With HSE06-D3(BJ)//r2SCAN+rVV10 with a CCSD(T) cluster correction, we obtain for the reaction GeCl2(g) + Cl* → GeCl3* (insertion in a surface bond) at a surface Si atom on Cl-terminated Si(111) (1.15 nm² surface cell) (remark: not checked against measurements) an E(pre-reaction complex) − E(surface) − E(gas-phase reactant) of -0.36 eV and a reaction energy relative to the separated reactants of 0.44 eV.
Calculations on the reaction O-TaCl4* + BEt3 → O-TaEtCl3* + BEt2Cl (ligand swap with a co-reactant; following O-H* + TaCl5 → O-TaCl4* + HCl; the grafted Ta is bonded to one O and one OH of the surface) on α-cristobalite SiO2(101) surface with a single-silanol density of 4.9 nm⁻² (surface cell area 1.63 nm²) with rev-vdW-DF2//r2SCAN+rVV10 (remark: not checked against measurements) yield an adsorption energy before reaction, E(adsorbed) − E(separated) of -0.50 eV, a net reaction energy including product desorption, from separated reactants to separated products of 0.55 eV, an energy change from the separated reactants to the separated products, at the energetically preferred site found of 0.40 eV, a reaction energy ΔE, separated reactants → adsorbed products (before desorption) of 0.14 eV and an E_des of the gaseous product of 0.41 eV.